At the PBEsol level, ScLa$_2$ in I4/mmm, no. 139 (remark: doubtful) shows a mean Fermi velocity of 2.409 10⁵ m/s.

According to HSE06, Cd$_2$ScGe in P4/mmm, no. 123 (remark: doubtful) has a mean Fermi velocity of 7.979 10⁵ m/s.

At the PBEsol level, MoNiCu2 in P4mm shows a mean Fermi velocity of 3.625 10⁵ m/s, a shear modulus (Hill average) of 86.84 GPa, a Young's modulus (Hill average) of 228.7 GPa, an elastic constant C11 of 352.3 GPa, an elastic constant C12 of 120.6 GPa and an elastic constant C13 of 168.2 GPa.

At the r2SCAN level, BaSrPdZn in R3m, no. 160 (remark: doubtful) shows a mean Fermi velocity of 3.360 10⁵ m/s and a resistivity times mean free path, ρλ (along c) of 31.65 10⁻¹⁶ Ω m².

According to revTPSS, ScZrRuCu in F-43m (on the lattice of ScZrRuIr) (remark: doubtful) has a mean Fermi velocity of 4.118 10⁵ m/s.

According to HSE06, Ta$_2$MoGa in P4/mmm, no. 123 (remark: doubtful) has a mean Fermi velocity of 4.502 10⁵ m/s.

At the PBEsol+D3(BJ) level, CaSn$_2$Bi in P4/mmm, no. 123 (remark: doubtful) shows a mean Fermi velocity of 6.892 10⁵ m/s.

At the r2SCAN level, BaRhZn$_2$ in R$\bar{3}$m, no. 166 (remark: doubtful) shows a mean Fermi velocity of 4.131 10⁵ m/s.

At the PBEsol level, ZrGa2In in P4/mmm (remark: doubtful) shows a mean Fermi velocity of 6.376 10⁵ m/s.

According to r²SCAN+SOC, VTaP2 in P-3m1 (on the lattice of VWP2) (remark: doubtful) has a mean Fermi velocity of 2.669 10⁵ m/s.

At the WC level, BaCaAuGa in R3m, no. 160 (remark: doubtful) shows a mean Fermi velocity of 3.481 10⁵ m/s.

At the r²SCAN+SOC level, PtAg$_3$ in Pm$\bar{3}$m, no. 221 (+2% biaxial strain in the (111) plane) (remark: doubtful) shows a mean Fermi velocity of 9.101 10⁵ m/s.